Crystal; Space group; Case; Method; Remark; Result
TiTaN₂; I4₁/amd; Agᵢ migration, chemically ordered alloy; r²SCAN; -; "QTAIM charge of Ag in the ground-state configuration -0.62 e; Ag magnetic moment in the lowest-energy configuration 0 μ_B; relaxation volume Ω_rel of the lowest-energy state 27.9 Å3; d_min(Ag-N) in the lowest-energy configuration 1.98 Å; d_min(Ag-Ta) in the lowest-energy configuration 2.41 Å; d_min(Ag-Ti) in the lowest-energy configuration 2.46 Å"
pristine silver (111) substrate; -; "surface Ag atom (bonded to 9 Ag, and to Cl and Mo of the adsorbate; level with the adsorbate-free surface's top heavy atom) beside the adsorbed product of the step MoCl5 → MoCl4* + Cl*, coverage 0.87 × 10¹⁴ cm⁻²"; r2SCAN on r2SCAN+rVV10 geometries; "may be in another magnetic state; the product may have lower forms; may include a change of magnetic state"; final-state Bader charge of Ag, including the core-hole charge 0.56 e
HfZrO4; Pc; Ag on Hf's site, polar orthorhombic phase, Hf and Zr in alternate (001) planes, charge -1, atom: Ag with 6 O at 2.02 to 2.58 Å, part of the defect; r²SCAN; -; ground-state Bader charge of Ag 1.20 e
Ta₄N₃; I4/mmm; Agᵢ migration, vacancy-ordered B1 superstructure; r²SCAN; -; "net Bader charge of the Ag atom in the transition state -0.75 e; Ag magnetic moment at the saddle point 0 μ_B; saddle-point relaxation volume 21.3 Å3; minimum Ag-Ta distance at the transition state 2.28 Å; minimum Ag-N distance at the transition state 2.56 Å"
extra Ag atom in fluorosilicate glass (SiOF) with 7% F; -; charge state 0, averaged over cells; r²SCAN; the glass is a bond-switching model; "Bader charge of silver (Ag) at the saddle point of the diffusion hop 0.15 e; net spin moment at the transition state of migration 1 μ_B; nearest-neighbor distance of Ag at the transition state of migration 2.64 Å; glass strain energy at the top of the migration barrier 0.41 eV"
PtAl₂; Fm3̄m; silver diffusing by the vacancy mechanism, Al-site substitutional–vacancy pair, vacancy also on the Al site; r²SCAN; -; "QTAIM charge of Ag in the ground-state configuration -0.07 e; Ag magnetic moment in the lowest-energy configuration 0 μ_B; relaxation volume Ω_rel of the lowest-energy state -0.7 Å3; d_min(Ag-Pt) in the lowest-energy configuration 2.67 Å; d_min(Ag-Al) in the lowest-energy configuration 2.93 Å"